At the r2SCAN+rVV10 level, an inhibitor layer of butylphosphonic acid (bound by BuPO3H2 + OH* → PC4H10O3* + H2O) on non-crystalline RuO2 skin on Ru(0001) carrying 3.8 OH groups per nm² (native oxide of ruthenium, modelled) (1.57 nm² cell, 0.6 molecules per nm²) (remark: one patch of a glass that a learned potential made; sensitive to the site) shows a work function Φ of 5.26 eV.
At the r2SCAN+rVV10 level, an inhibitor layer of diethyl disulfide (bound by Et2S2 → 2 C2H5S*) on bare Cu(111) (1.48 nm² cell, 0.7 molecules per nm²) shows a work function Φ of 4.28 eV.